Simulation summary

silicon at the coincidence-lattice interface of iridium (111) with the tantalum-terminated (0001) face of WC-type TaN, most stable site, one solute atom per 1.02 nm², matched at 16:13 surface cells, rotated by 13.9°, TaN strained by 2.7% and 2.7% | DFT-r2SCAN (remark: an idealized interface, with no sites tried inside the TaN) | shortest Si-Ir distance from the solute: 2.44 Å | shortest Si-Ta distance from the solute: 2.63 Å | Bader charge of the Si solute: 0.94 e | Voronoi volume of the Si solute: 13.6 Å³
Si at the Σ11 (113)[1-10] symmetric tilt grain boundary in fcc Ir, most stable site, one solute atom per 0.86 nm² | DFT-r2SCAN | shortest Si-Ir distance from the solute: 2.44 Å | Bader charge of the Si solute: 1.14 e | Voronoi volume of the Si solute: 14.1 Å³
Si substituting for Ir at the Σ5 (310)[001] symmetric tilt grain boundary in IrAl with the CsCl structure, most stable site, one solute atom per 0.85 nm² | DFT-r2SCAN | shortest Si-Ir distance from the solute: 2.30 Å | shortest Si-Al distance from the solute: 2.43 Å | Bader charge of the Si solute: 1.04 e | Voronoi volume of the Si solute: 14.0 Å³